Simulation summary

formula; case; theory; remark; cation energy change on optimisation from the neutral molecule's geometry [eV]
gaseous Co(CO)2(NO)(PH3); name: dicarbonyl(nitrosyl)(phosphine)cobalt; ωB97M-V//ωB97X-D3(BJ); spin-contaminated; -0.61